First-principles data

According to PBEsol, Ge(001) (7.1 Å film, hydrogen-capped) has a slab thickness between the outermost non-H nuclei of 5.591 angstrom and a minimum pair distance r_min (H atoms omitted) of 2.441 angstrom.